{"compound": "NaNbO₃", "space_group": "No. 99", "method": "PBEsol", "median photon energy of the optical transitions [eV]": 5.401}
{"compound": "1T-SnSe₂", "space_group": "No. 164", "method": "r2SCAN", "median photon energy of the optical transitions [eV]": 4.515}
{"compound": "CaBiO2I", "space_group": "I4mm", "method": "mBJ", "median photon energy of the optical transitions [eV]": 6.837}